Calculated properties

Formula; Symmetry; Case; Functional; Remark; Result
orthorhombic YSc₂In₂N₅; No. 71; -; PBEsol; -; directionally averaged hole effective mass (harmonic mean) 0.419 m0
rhombohedral Mg₄Zn₄S₅Se₃; No. 160; -; PBEsol; -; directionally averaged hole effective mass (harmonic mean) 0.430 m0
trigonal SnPtS₄; No. 156; under biaxial strain of +1.6% in the (0001) plane, other dimensions fixed; LDA; doubtful; directionally averaged hole effective mass (harmonic mean) 1.084 m0
rhombohedral Mg₂TiSiO₆; No. 146; -; r2SCAN; -; directionally averaged hole effective mass (harmonic mean) 1.657 m0
rhombohedral perovskite BiAlO₃; -; (0001) in-plane biaxial strain of -0.75%; LDA; doubtful; directionally averaged hole effective mass (harmonic mean) 2.044 m0
Cd2ZnS3; C2; -1% biaxial strain in the (001) plane; PBEsol; -; "directionally averaged hole effective mass (harmonic mean) 0.320 m0; total energy per atom referenced to zero strain 1.294 meV atom⁻¹; mean biaxial stress (tension positive) -0.831 GPa"
CdInAlSe4; -; sheet, on the lattice of CdInAlS4; PBE+D3(BJ); -; directionally averaged hole effective mass (harmonic mean) 0.445 m0
cubic Na₄Br₃Cl; No. 221; (001) in-plane biaxial strain of -1%; PBEsol; -; "directionally averaged hole effective mass (harmonic mean) 0.988 m0; total energy per atom referenced to zero strain 1.315 meV atom⁻¹; mean biaxial stress (tension positive) -0.586 GPa"
monoclinic TiSi₂O₆; No. 5; +1.6% uniaxial deformation along [010]; GLLB-SC; -; directionally averaged hole effective mass (harmonic mean) 3.162 m0
cubic perovskite BaTiO₃; -; +1.5% uniaxial deformation along [110]; r2SCAN; -; directionally averaged hole effective mass (harmonic mean) 1.129 m0
CsGeIBr2; P4/mmm; -; PBE; -; directionally averaged hole effective mass (harmonic mean) 0.073 m0
orthorhombic HfZrTi₂S₈; No. 35; (001) in-plane biaxial strain of +2%; GFN1-xTB (tight binding); -; "directionally averaged hole effective mass (harmonic mean) 0.312 m0; total energy per atom referenced to zero strain 6.463 meV atom⁻¹; mean biaxial stress (tension positive) 2.494 GPa"
rhombohedral Ga₂Al₂AsSb₃; No. 160; -1.5% uniaxial deformation along [0001]; PBEsol; -; "directionally averaged hole effective mass (harmonic mean) 0.102 m0; total energy per atom referenced to zero strain 1.926 meV atom⁻¹; uniaxial stress (tension positive) -1.507 GPa"
CdZnSiGeO6; R3; -; PBE; doubtful; directionally averaged hole effective mass (harmonic mean) 2.342 m0
tetragonal BaSrTi₂O₆; No. 123; -; r2SCAN; doubtful; directionally averaged hole effective mass (harmonic mean) 1.119 m0
Cd4Zn2SSe5; P3m1; -1.5% biaxial strain in the (0001) plane; LAK; -; directionally averaged hole effective mass (harmonic mean) 0.432 m0